[DFT (LDA)] 2H-tungsten diselenide, germanium-on-tungsten substitution, 1 in 18 (remark: doubtful: the moment doesn't fit the electron count, so bands are partly filled on this k-mesh): total magnetization of the cell = 0.898 μ_B, maximum site-projected spin moment = 0.084 μ_B
[MGGAC] sodium triniobate (Ibam, orthorhombic), titanium-on-niobium substitution (8-fold site), 1 in 6 (remark: doubtful: the moment doesn't fit the electron count, so bands are partly filled on this k-mesh): total magnetization of the cell = 0.873 μ_B, maximum site-projected spin moment = 0.081 μ_B
[DFT (LDA)] potassium tritelluride (Pnma, orthorhombic), bismuth-on-tellurium substitution (6-fold site), 1 in 24: total magnetization of the cell = 1 μ_B, maximum site-projected spin moment = 0.320 μ_B
[DFT (r2SCAN)] HMnNiO₃ (Cmc2₁, orthorhombic), neutral vacancy on the manganese sublattice, 24-atom cell: total magnetization of the cell = 3 μ_B, maximum site-projected spin moment = 2.544 μ_B
[PBEsol+SOC] PdN₂O₆, neutral vacancy on the nitrogen sublattice in a sheet, 36-atom cell: total magnetization of the cell = 0.999 μ_B, maximum site-projected spin moment = 0.318 μ_B, maximum absolute site-resolved orbital moment m_orb = 0.005 μ_B
[DFT-PBEsol] BaMnP2O7 (P-1), neutral P-on-Mn antisite, 44-atom cell: total magnetization of the cell = 16 μ_B, maximum site-projected spin moment = 4.250 μ_B
[EV93] wurtzite ZnSe (P63mc), Ag substituting for Zn, 1 in 18 (remark: doubtful): total magnetization of the cell = 0.250 μ_B, maximum site-projected spin moment = 0.039 μ_B
[DFT-PBEsol] wolframite-type magnesium tungstate, indium-on-tungsten substitution, 1 in 4: total magnetization of the cell = 3 μ_B, maximum site-projected spin moment = 0.650 μ_B